{"formula": "BaFeS₂O₈", "sg": "#147", "case": "neutral native iron interstitial, supercell of 36 atoms", "xc": "r2SCAN", "largest shift of a host atom [Å]": 1.247}
{"formula": "La₂Pd₃NiGa₂", "sg": "#156", "case": "neutral native palladium interstitial, supercell of 32 atoms", "xc": "r2SCAN", "largest shift of a host atom [Å]": 2.992}
{"formula": "La₂Rh₄AlGe₃", "sg": "#115", "case": "neutral native aluminum interstitial, supercell of 30 atoms", "xc": "r2SCAN", "largest shift of a host atom [Å]": 1.947}
{"formula": "BaInGe", "sg": "P3m1", "case": "neutral C interstitial, 27-atom cell", "xc": "r2SCAN", "largest shift of a host atom [Å]": 1.902}
{"formula": "CdZn₇S₇Se", "sg": "#6", "case": "neutral hydrogen in an interstitial position, supercell of 32 atoms", "xc": "r2SCAN", "largest shift of a host atom [Å]": 0.219}
{"formula": "PtPd2Te6", "sg": "P-3m1", "case": "neutral O interstitial, 36-atom cell", "xc": "r2SCAN", "largest shift of a host atom [Å]": 0.495}
{"formula": "Ge3Si2", "sg": "I-4m2", "case": "neutral Si interstitial, 30-atom cell", "xc": "r2SCAN", "largest shift of a host atom [Å]": 2.253}
{"formula": "FePd₉Sn₂", "sg": "#123", "case": "neutral hydrogen in an interstitial position, supercell of 24 atoms", "xc": "PBEsol", "largest shift of a host atom [Å]": 0.040}
{"formula": "ordered Hf₂.₅Ti₂.₅Ge₃", "sg": "#38", "case": "neutral oxygen in an interstitial position, supercell of 32 atoms", "xc": "r2SCAN", "largest shift of a host atom [Å]": 0.079}
{"formula": "Ba2HgAsBi", "sg": "Cc", "case": "neutral H interstitial, 30-atom cell", "xc": "r2SCAN", "largest shift of a host atom [Å]": 0.405}
{"formula": "Ca5Si2Bi", "sg": "Fmmm", "case": "neutral Ca interstitial, 32-atom cell", "xc": "r2SCAN", "largest shift of a host atom [Å]": 0.595}
{"formula": "GaAl3Sb4", "sg": "Amm2", "case": "neutral Sb interstitial, 32-atom cell", "xc": "r2SCAN", "largest shift of a host atom [Å]": 1.883}
{"formula": "Pt5B2", "sg": "P-1", "case": "neutral B interstitial, 28-atom cell", "xc": "r2SCAN", "largest shift of a host atom [Å]": 0.215}
{"formula": "Y₃SeS₂", "sg": "#164", "case": "neutral nitrogen in an interstitial position, supercell of 24 atoms", "xc": "r2SCAN", "largest shift of a host atom [Å]": 0.324}
{"formula": "SrLaCu₂As₂", "sg": "#164", "case": "neutral xenon in an interstitial position, supercell of 24 atoms", "xc": "r2SCAN", "largest shift of a host atom [Å]": 0.895}
{"formula": "Sc₄C₂F", "sg": "#166", "case": "neutral native fluorine interstitial, supercell of 28 atoms", "xc": "r2SCAN", "largest shift of a host atom [Å]": 1.155}
{"formula": "Co5Pt7", "sg": "Cm", "case": "neutral H interstitial, 36-atom cell", "xc": "PBEsol", "largest shift of a host atom [Å]": 0.067}
{"formula": "CdHgZn₃Te₅", "sg": "#8", "case": "neutral native mercury interstitial, supercell of 30 atoms", "xc": "HSE06", "largest shift of a host atom [Å]": 0.377}
{"formula": "α-CTa₂", "sg": "#164", "case": "neutral boron in an interstitial position, supercell of 27 atoms", "xc": "r2SCAN", "largest shift of a host atom [Å]": 0.136}
{"formula": "Ti₅Si₃N", "sg": "#193", "case": "neutral oxygen in an interstitial position, supercell of 36 atoms", "xc": "r2SCAN", "largest shift of a host atom [Å]": 0.482}
{"formula": "KTiPSe₅", "sg": "#2", "case": "neutral native potassium interstitial, supercell of 32 atoms", "xc": "HSE06", "largest shift of a host atom [Å]": 0.919}
{"formula": "Ca2Pd3AuSi4", "sg": "P-4m2", "case": "neutral C interstitial, 30-atom cell", "xc": "PBEsol", "largest shift of a host atom [Å]": 0.590}
{"formula": "Hf₂MoN₃", "sg": "#187", "case": "neutral native nitrogen interstitial, supercell of 48 atoms", "xc": "r2SCAN", "largest shift of a host atom [Å]": 0.634}
{"formula": "HfZrSn₂S₈", "sg": "#10", "case": "neutral copper in an interstitial position, supercell of 24 atoms", "xc": "r2SCAN+D3(BJ)", "largest shift of a host atom [Å]": 0.272}